First-principles data

Na2AlRhO4 (C2/m) was studied in a fit to the RPA's screening (on r2SCAN's bands), where its inverse range of the screening equals 1.42 Å⁻¹.
RhAsS (No. 198) was studied in DFT-r2SCAN, where its magnetic moment equals 0.00 μB/atom.
CsAg(110) (No. 221) was studied in the study of adsorption in HSE06+D4 (starting from r2SCAN's structures) (remark: at this coverage), where its adsorption energy of COOH by HSE06+D4 equals -0.89 eV.
Within DFT-r2SCAN, a neutral O vacancy in Sr3Al2O6 (R3c) (O-rich) is found to have a formation energy of 6.22 eV.
Ca$_{2}$CuO$_{2}$Cl$_{2}$ (No. 139) was studied in r2SCAN+rVV10, where its share of the equilibrium shape on {001} equals 63.6 %.
Within r2SCAN+rVV10, Ti$_{2}$NbSi$_{2}$ (No. 127) is found to have a shear modulus of 113 GPa and a Young's modulus of 277 GPa.
2H-BaNiO3 (#194) was studied in r2SCAN+U, where its formation energy equals -1.88 eV/atom.
La$_{2}$Zn$_{2}$O$_{5}$(11$\bar{3}$) (No. 9) was studied in DFT-r2SCAN, where its surface energy equals 0.96 J/m2.